Computed values

When IrZn4 in C2/c is calculated with r²SCAN, the Fermi-level DOS including spin-orbit effects is 0.33 per eV per atom and the spin-orbit-corrected cohesive energy E_coh is 2.70 eV atom⁻¹.

We ran r²SCAN on Rh2PtSn4 in R-3m and found that its Fermi-level DOS including spin-orbit effects is 0.36 per eV per atom.

We ran r²SCAN on Co2LaSb2 in P4/nmm and found that its Fermi-level DOS including spin-orbit effects is 0.61 per eV per atom.

When PdPtSn in P21/m is calculated with r²SCAN, the Fermi-level DOS including spin-orbit effects is 0.27 per eV per atom.

We ran r²SCAN on BaHfZn4 in P6/mmm and found that its Fermi-level DOS including spin-orbit effects is 0.56 per eV per atom.

We ran r²SCAN on MgIn8Sn2 in C2/m and found that its Fermi-level DOS including spin-orbit effects is 0.37 per eV per atom.

We ran r²SCAN on ordered Hf0.5Zr0.5Au3 in Pmm2 and found that its Fermi-level DOS including spin-orbit effects is 0.44 per eV per atom.

We ran r²SCAN on SrPtGe2 in Cmcm and found that its Fermi-level DOS including spin-orbit effects is 0.41 per eV per atom.